Simulation summary

[DFT (PBEsol)] (100) PuOs2Si2 surface [#139], 6.1 Å film: surface energy = 2.5 J/m²